Simulation summary

* tetragonal NiPtSi2Ta2 (P-4m2): DFT-PBEsol mean atomic volume 16.1 Å³/atom
* hexagonal Ca5Sb3 (P63/mcm), Pb-on-Sb substitution, 1 of 12 replaced: DFT (LDA) substitutional energy 0.98 eV
* monoclinic Mn4O8Sn (C2/m), P-on-O substitution (site 2 of 3), 1 of 16 replaced: DFT-HSE06 (remark: not the ground state) ⟨d⟩ from the doped site to its 3 NNs 2.211 Å, per-atom volume change ΔV/V_0 -3.546 %
* Zr5BSn3 (P63/mcm): DFT (LDA) electronic DOS in a window of about ±0.4 eV centered on the Fermi energy 0.623 states/eV per atom
* tetragonal HfNiTiZr (I4/mmm): optB88-vdW (remark: doubtful: it includes the strain energy of another functional's geometry) formation energy referenced to the P4/mmm phases of Hf2TiNi and Zr2TiNi 1.411 meV/atom
* spinel GeCu2O4 (I41/amd), Se substituting for O, 1 in 16: DFT-PBEsol (remark: doubtful: it relaxed to a cell whose proportions differ from the given one's by over 8%) total spin moment m_s of the cell 0.162 μB, maximum atom-resolved spin moment 0.538 μB
* orthorhombic Ga2In3N5 (Imm2), neutral Ga-on-In antisite defect (site 1 of 2), relative to the pure elements, supercell of 30 atoms: DFT-HSE06 (remark: doubtful: it includes the strain energy of another functional's geometry) defect formation energy -1.09 eV
* hexagonal triiron silicide (Fe3Si) (P63/mmc), (0001) face, 4.1 Å thick film: HSEsol calculated energy band gap 0.00 eV; vs expt.: bulk Fe3Si (Fm-3m): band gap = 0 eV (metallic, no gap)
* hexagonal AuSiY (P-62m), (10-10) face, 18.0 Å thick film: DFT-PBEsol work function φ 3.06 eV
* monoclinic BaCrO4Sr (P21/m), (110) face, 8.0 Å thick film: DFT-HSE06 maximum atom-resolved spin moment 1.629 μB
* orthorhombic AlHfNZr2 (Cmcm): DFT-HSE06 calculated energy band gap 0.00 eV
* PtCo3Ge4 (Pm): PET-OMat-S (machine-learned potential) K_0 150 GPa
* AgAuCuSn, (010) film, about 9 Å thick (on the ordered crystal's own axes), with Ni for the outermost Ag: DFT-HSE06 calculated energy band gap 0.00 eV
* monoclinic Ag4Au3Mg2 (C2/m), (001) face, 8.1 Å thick film: DFT (LDA) work function φ 4.89 eV
* cubic CrMo3 (Pm-3n), neutral Mo-on-Cr antisite defect, 32-atom host supercell: r2SCAN-L electronic DOS in a window of about ±0.4 eV centered on the Fermi energy 0.751 states/eV per atom
* Li8N2Te (I41md): WC calculated largest energy gap near the Fermi level 2.460 eV, calculated E_LUMO − E_HOMO 2.460 eV
* BaCoGe (P4/nmm): DFT-r2SCAN E_form -0.34 eV atom⁻¹
* Ag3SiTe4 (I-42m), (100) surface, 12.3 Å film: DFT-HSE06 calculated direct band gap 0.629 eV
* rhombohedral MgSr2Zn (R3m), (11-20) face, 9.5 Å thick film: SevenNet-0 (machine-learned potential) E_surf 0.35 J/m²
* tetragonal NbSc2Si2 (P4/mbm), (101) face, 13.0 Å thick film: optPBE-vdW calculated energy band gap 0.00 eV
* trigonal S3SnTeV (P3m1), neutral S-on-Te antisite defect, relative to the pure elements, supercell of 24 atoms: MACE-MPA-0 (machine-learned potential) (remark: doubtful: it includes the strain energy of another functional's geometry) defect formation energy -0.60 eV
* trigonal PtSTe3Ti (P3m1), P-on-S substitution, 1 of 4 replaced: DFT (LDA) electronic DOS in a window of about ±0.4 eV centered on the Fermi energy 0.497 states/eV per atom, total spin moment m_s of the cell 0.001 μB, maximum atom-resolved spin moment 0.002 μB
* monoclinic strontium tellurate (SrTeO4) (C2/c), neutral vacant O site (next to 1 Te), relative to the pure elements, supercell of 24 atoms: DFT-PBEsol defect formation energy 1.54 eV
* monoclinic S3Se2Sn6 (C2): DFT-PBEsol electronic DOS in a window of about ±0.4 eV centered on the Fermi energy 0.310 states/eV per atom